Simulation summary

CaCu2Si in P63/mmc, #194 was studied in r²SCAN, where its bulk modulus equals 75 GPa.
Within r²SCAN, Ti3Si in I4/mmm, #139 is found to have a bulk modulus of 138 GPa.
Within r2SCAN+rVV10, C4H9CuNO3 in P21/c, #14 is found to have a bulk modulus of 20 GPa.
SrIrPtGe2 in P4/nmm, #129 was studied in r²SCAN, where its bulk modulus equals 122 GPa.